Calculated properties

crystal  space group  functional  electron effective mass in the ab plane [m_e]  m_e*[001] [m_e]
BiMg2SbO6  No. 146  DFT (r2SCAN)  0.58  2.0